Compound & Space group & Case & Functional & Remark & Result & experiment \\
\hline
Ba$_{2}$PbAl & R3m & - & PET-OMat-S (machine-learned potential) & - & Voigt–Reuss–Hill shear modulus 6.05 GPa; E$_{VRH}$ 15.87 GPa; elastic constant C$_{11}$ 32.96 GPa; elastic constant C$_{12}$ 9.24 GPa; elastic constant C$_{13}$ 7.79 GPa; elastic constant C$_{33}$ 17.19 GPa & - \\
Pb$_{3}$Sn$_{3}$Se$_{5}$Te & C2/m & - & PET-OMAD-S (machine-learned potential) & - & softest optical mode frequency at q = 0 (negative if unstable) -52.49 cm^-1 & - \\
ordered Sn$_{0.5}$Si$_{2.5}$N$_{4}$ & F$\bar{4}$3m & - & PET-OMAD-S (machine-learned potential) & - & volume 9 A^3/atom & - \\
Ti$_{4}$AlGaC$_{2}$ & P$\bar{6}$m2 & - & LDA & - & DOS near E$_{F}$ (about ±0.2 eV) 0.323 states/eV per atom & - \\
NbMoCo & Cm & Cm ordered phase & PBEsol & - & density 9.539 g/cc; average distance from each atom to its closest neighbor 2.542 Å; cell parameter a 7.901 Å; lattice parameter b 7.552 Å; lattice constant c 6.124 Å; lattice angle β of the conventional cell 109.2 ° & - \\
AuSbTe & C2/c & - & r2SCAN & doubtful & direction-averaged hole mass m$_{h}$ (harmonic mean) 0.206 m0 & - \\
CaCo$_{2}$Sn$_{7}$ & I4/mmm & - & MACE-MPA-0 (machine-learned potential) & - & volume 23 A^3/atom & - \\
ordered TlGaSe$_{0.25}$S$_{0.25}$Te$_{1.5}$ & Pm & - & BEEF-vdW & doubtful: it includes the strain energy of another functional's geometry & ΔH$_{f}$ -0.2 eV/atom & - \\
Cr$_{3}$Hf$_{2}$Ta$_{3}$C$_{8}$ & P2/m & uniaxially strained by +4.5% along [001] & PBEsol & - & maximum spin magnetic moment on a single atom 1.676 μB; uniaxial stress (tension positive) 18.93 GPa & - \\
AgFeSnSe$_{4}$ & Imma & - & MVS & - & DOS near E$_{F}$ (about ±0.4 eV) 0.572 states/eV per atom; spin polarization near E$_{F}$ -19.49 %; maximum spin magnetic moment on a single atom 3.051 μB & - \\
C$_{6}$H$_{4}$S$_{4}$ & P$\bar{1}$ & 1.5 GPa & LDA & - & direction-averaged hole mass m$_{h}$ (harmonic mean) 2.029 m0 & - \\
MgTiPt$_{4}$Ga$_{2}$ & Amm2 & keeping the MgScPt$_{4}$Ga$_{2}$ lattice & r2SCAN & - & DOS near E$_{F}$ (about ±0.2 eV) 0.348 states/eV per atom & - \\
YCuGa & C2/m & keeping the YAgGa lattice & AM05 & - & DOS near E$_{F}$ (about ±0.2 eV) 0.556 states/eV per atom & - \\
Zr$_{2}$Ir$_{2}$Cu & C2/c & - & r2SCAN & - & volume 17 A^3/atom & - \\
Ta$_{4}$N$_{5}$ & I4/m & - & SevenNet-l3i5 (machine-learned potential) & - & volume 11 A^3/atom & - \\
beta-Ga$_{2}$Se$_{3}$ & - & shear strain of +1.8% between the [100] and [010] directions & sX-LDA & - & calculated energy gap 1.8 eV & unstrained Ga2Se3 (β, Cc): band gap = 1.98 eV (300 K, electrical) \\
LaYBiO$_{2}$ & P4/mmm & - & MACE-MPA-0 (machine-learned potential) & - & Voigt–Reuss–Hill shear modulus 18.30 GPa; E$_{VRH}$ 50.37 GPa; elastic constant C$_{11}$ 110.7 GPa; elastic constant C$_{12}$ 70.46 GPa; elastic constant C$_{13}$ 39.69 GPa; elastic constant C$_{33}$ 98.57 GPa & - \\
CsKReBr6 & F-43m & - & r2SCAN & not the ground state; doubtful & CBM effective mass 1.50 m0 & - \\
Li$_{2}$HgSiSe$_{3}$Te & Cm & - & rMS-RPBEl & - & direction-averaged hole mass m$_{h}$ (harmonic mean) 0.895 m0 & - \\
Li$_{2}$GaAlO$_{4}$ & Pmn2$_{1}$ & - & PBEsol & doubtful & direction-averaged hole mass m$_{h}$ (harmonic mean) 2.499 m0 & - \\
RhCo$_{2}$Ni$_{9}$ & P4/mmm & - & v2-sregTM & - & magnetization M 0.9 Bohr magnetons per atom & - \\
MgSc$_{2}$N & P6$_{3}$/mmc & (0001) plane strained biaxially by +3% & r2SCAN & - & DOS near E$_{F}$ (about ±0.2 eV) 0.954 states/eV per atom; total energy per atom referenced to zero strain 20.89 meV per atom; average in-plane stress (tensile positive) 6.063 GPa & - \\
ScTi$_{2}$NbO$_{7}$ & Cmcm & keeping the Lu$_{2}$ScNbO$_{7}$ lattice & PBEsol & - & DOS near E$_{F}$ (about ±0.4 eV) 0.620 states/eV per atom; spin polarization near E$_{F}$ 59.94 %; maximum spin magnetic moment on a single atom 0.611 μB & - \\
MnCrP$_{2}$ & P6$_{3}$/mmc & - & r2SCAN & - & magnetization M 0.5 Bohr magnetons per atom & - \\
Co2Ag3Al3 & P4/mmm & - & HSE06 & - & DOS near E$_{F}$ (about ±0.2 eV) 0.203 states/eV per atom; spin polarization near E$_{F}$ 0.79 %; maximum spin magnetic moment on a single atom 1.702 μB & - \\
ordered Si$_{0.5}$Ge$_{0.2}$Sn$_{0.3}$ & Imm2 & - & N12 & - & DOS near E$_{F}$ (about ±0.2 eV) 0.037 states/eV per atom & - \\
TiRu$_{6}$Ge$_{6}$ & P6/mmm & - & r²SCAN+rVV10 & doubtful: it includes the strain energy of another functional's geometry & ΔH$_{f}$ -0.1 eV/atom & - \\
SrMg$_{4}$O$_{5}$ & C2/m & (001) plane strained biaxially by +1.5% & r2SCAN & - & volume 11 A^3/atom & - \\
Fe$_{2}$TlSe$_{2}$ & I4/mmm & - & r²SCAN-L & - & magnetization M 1.1 Bohr magnetons per atom & - \\
Sc2RuNi & Fm-3m & - & PET-OMat-S (machine-learned potential) & - & volume 16 A^3/atom & - \\
MgHg3S2Se2 & R3m & +2% biaxial strain in the (0001) plane, other dimensions held & HSE06 & - & calculated energy gap 0.4 eV & - \\
Ag$_{6}$AsPO$_{8}$ & R3 & - & MS-PBEl & - & calculated min. direct gap 0.627 eV & - \\